Simulation summary

r²SCAN+rVV10 predicts that Co2 Na2 Ni5 O14 (P3̄) has a V/N of 9.8 Å^3/atom.